Formula  Space group  System  Functional  Result
CrY2SbO7  Imma, orthorhombic  neutral V_O defect  DFT-r2SCAN  change of the net moment by a vacancy 0.00 μB
Pb2TeO5  C2/c  (100) surface  r2SCAN+rVV10  semilocal electron affinity 2.91 eV; semilocal ionisation energy 5.66 eV
MgSb2Te4  R-3m, rhombohedral  -  r2SCAN+rVV10  bulk modulus 33 GPa
Zr31CrN32  Pm-3m, cubic  -  DFT-PBEsol  density 7.38 g/cm³; energy above competing phases 22 meV/atom; states at Fermi level 0.32 per eV per atom